Simulation summary

[rev-vdW-DF2] bilayer of GaSe-type Ga2SSe (Se-Ga-Ga-S from the bottom) on SnS2 in AbC BaaB stacking, sites lettered from the bottom, anions in capitals, strained to a common lattice (remark: not checked against measurements): Ev vs. top-surface vacuum level = -6.261 eV, conduction band minimum relative to the top vacuum level = -5.709 eV
[rev-vdW-DF2 with spin-orbit coupling] GaS multilayer (N = 4) with stacking sequence (AbbA)(BaaB)(AbbA)(BaaB), sites lettered from the bottom, anions in capitals (remark: not checked against measurements): VBM relative to the vacuum level above (at 0.10 of the way from Γ to K) = -5.933 eV, VBM weight on layer 1 from the bottom = 14 %, VBM weight on layer 2 from the bottom = 36 %, VBM weight on layer 3 from the bottom = 36 %, VBM weight on layer 4 from the bottom = 14 %, zone-center conduction-band minimum (CBM) measured from the upper-surface vacuum level = -4.169 eV
[optB86b-vdW] a bilayer of MoSSe (Se-Mo-S from the bottom) on MoSSe (S-Mo-Se from the bottom) in AbA BcB stacking, under a vertical pressure of 8 GPa, sites lettered from the bottom, anions in capitals (remark: not checked against measurements): Ev vs. top-surface vacuum level = -5.703 eV, conduction band minimum relative to the top vacuum level = -4.786 eV
[r²SCAN+rVV10] bilayer of BiTeI (I-Bi-Te from the bottom) on BiTeI (Te-Bi-I from the bottom) in AbC BcA stacking, sites lettered from the bottom, anions in capitals (remark: not checked against measurements): VBM relative to the vacuum level above (at 0.24 of the way from Γ to K) = -5.771 eV, VBM weight on layer 1 from the bottom = 50 %, VBM weight on layer 2 from the bottom = 50 %, zone-center conduction-band minimum (CBM) measured from the upper-surface vacuum level = -4.047 eV, CBM weight on layer 1 from the bottom = 50 %, CBM weight on layer 2 from the bottom = 50 %
[HSE06 on r²SCAN+rVV10 geometries] bilayer of PtSSe (S-Pt-Se from the bottom) on PtSSe (Se-Pt-S from the bottom) in AcB CbA stacking, sites lettered from the bottom, anions in capitals (remark: not checked against measurements): VBM relative to the vacuum level above (at 0.25 of the way from Γ to K) = -5.640 eV, VBM weight on layer 1 from the bottom = 50 %, VBM weight on layer 2 from the bottom = 50 %, EC − E_vac (vacuum above, CBM at k = Γ + 0.50(M − Γ)) = -4.065 eV, CBM weight on layer 1 from the bottom = 50 %, CBM weight on layer 2 from the bottom = 50 %
[r²SCAN+rVV10] a bilayer of MoSiGeN4 (N-Si-N-Mo-N-Ge-N from the bottom) on MoSi2N4 in AbBcBbA BaAcAaB stacking, sites lettered from the bottom, anions in capitals, strained to a common lattice (remark: not checked against measurements): VB edge position at Γ relative to E_vac on the upper side = -5.903 eV, VBM weight on layer 1 from the bottom = 38 %, VBM weight on layer 2 from the bottom = 62 %, CBM energy at the K point referenced to the top-surface vacuum level = -4.259 eV, CBM weight on layer 1 from the bottom = 0.00 %, CBM weight on layer 2 from the bottom = 100 %
[rev-vdW-DF2 with spin-orbit coupling] a bilayer of GaSe-type GaInS2 (S-In-Ga-S from the bottom) on PtSe2 in AbC BccB stacking, sites lettered from the bottom, anions in capitals, strained to a common lattice (remark: not checked against measurements): VB edge position at Γ relative to E_vac on the upper side = -5.366 eV, VBM weight on layer 1 from the bottom = 100 %, VBM weight on layer 2 from the bottom = 0.00 %, zone-center conduction-band minimum (CBM) measured from the upper-surface vacuum level = -4.400 eV, CBM weight on layer 1 from the bottom = 6 %, CBM weight on layer 2 from the bottom = 94 %
[rev-vdW-DF2 with spin-orbit coupling] GaSe, 4 layers, AbbA CaaC BccB CbbC stacking order, sites lettered from the bottom, anions in capitals (remark: not checked against measurements): VBM relative to the vacuum level above (at 0.11 of the way from Γ to K) = -5.391 eV, VBM weight on layer 1 from the bottom = 18 %, VBM weight on layer 2 from the bottom = 38 %, VBM weight on layer 3 from the bottom = 32 %, VBM weight on layer 4 from the bottom = 12 %, zone-center conduction-band minimum (CBM) measured from the upper-surface vacuum level = -4.379 eV
[PBEsol] an α-In2Se3-type monolayer of In2SeTe2 (Se-In-Te-In-Te from the bottom), relaxed from a polar start, fourfold metal below and sixfold above (remark: not checked against measurements; rough, as the gap is nearly or fully closed; another form is lower than the polar one): Ev vs. top-surface vacuum level = -5.289 eV, conduction band minimum relative to the top vacuum level = -5.373 eV
[r²SCAN+rVV10] antiparallel bilayer of GaSe-type InS in AbbA CbbC stacking, sites lettered from the bottom, anions in capitals (remark: not checked against measurements): VBM relative to the vacuum level above (at 0.18 of the way from Γ to K) = -6.374 eV, VBM weight on layer 1 from the bottom = 50 %, VBM weight on layer 2 from the bottom = 50 %, zone-center conduction-band minimum (CBM) measured from the upper-surface vacuum level = -4.533 eV, CBM weight on layer 1 from the bottom = 50 %, CBM weight on layer 2 from the bottom = 50 %
[HSE06 on r²SCAN+rVV10 geometries] a CuInP2S6-type monolayer of AgBiP2S6, relaxed from a polar start, dipole pointing up (remark: not checked against measurements; it has no polar well): E_VBM − E_vac(top) at 0.47 of the way from Γ to M = -6.692 eV, CBM energy at the K point referenced to the top-surface vacuum level = -3.903 eV
[r2SCAN] monolayer SiGeS2 in the SnS structure, Si and S on top, Ge and S at the bottom, relaxed from a polar start (remark: not checked against measurements; another form is lower than the polar one): Ev vs. top-surface vacuum level = -5.738 eV, conduction band minimum relative to the top vacuum level = -3.967 eV
[r²SCAN+rVV10] vertical stack of monolayer PtS2 (top) and polar monolayer CuBiP2S6 (bottom), √3×√3 on 1×1 cells, rotated by 30°, the polar layer strained to fit, the polar layer's dipole away from PtS2, which lies on its side without the Cu (remark: not checked against measurements): valence band maximum relative to the vacuum above (at 0.47 of the way from Γ to M in the supercell's folded zone) = -6.367 eV, VBM weight on layer 1 from the bottom = 78 %, VBM weight on layer 2 from the bottom = 22 %, conduction band minimum relative to the vacuum above (at 0.72 of the way from Γ to K in the supercell's folded zone) = -4.636 eV, CBM weight on layer 1 from the bottom = 4 %, CBM weight on layer 2 from the bottom = 96 %
[LDA] vdW heterobilayer (top layer MgCl2, bottom layer PtS2, 0° twist, AbC AbC stacking), sites lettered from the bottom, anions in capitals, strained to a common lattice (remark: not checked against measurements): Ev vs. top-surface vacuum level = -6.225 eV, conduction band minimum relative to the top vacuum level = -4.507 eV
[rev-vdW-DF2 with spin-orbit coupling] bilayer of WSiGeN4 (N-Si-N-W-N-Ge-N from the bottom) on MoSi2N4 in AbBcBbA CaAbAaC stacking, sites lettered from the bottom, anions in capitals, strained to a common lattice (remark: not checked against measurements): VBM relative to the vacuum level above (at 0.03 of the way from Γ to K) = -5.857 eV, VBM weight on layer 1 from the bottom = 2 %, VBM weight on layer 2 from the bottom = 98 %, CBM energy at the K point referenced to the top-surface vacuum level = -4.649 eV, CBM weight on layer 1 from the bottom = 100 %, CBM weight on layer 2 from the bottom = 0.00 %
[r²SCAN+rVV10] AbC AcB-stacked HfSSe on ZrS2, with HfSSe ordered S-Hf-Se from the bottom, sites lettered from the bottom, anions in capitals, strained to a common lattice (remark: not checked against measurements): VB edge position at Γ relative to E_vac on the upper side = -6.145 eV, VBM weight on layer 1 from the bottom = 0.00 %, VBM weight on layer 2 from the bottom = 100 %, M-valley conduction band edge Ec relative to the vacuum level on the upper side = -5.289 eV, CBM weight on layer 1 from the bottom = 99 %, CBM weight on layer 2 from the bottom = 1 %